First-principles data

## Na₂ZnGeO₄ (space group C222₁), (110) surface, 10.9 Å film
PBEsol+D3 results
remark: doubtful: it includes the strain energy of another functional's geometry
surface formation energy: 0.68 J/m²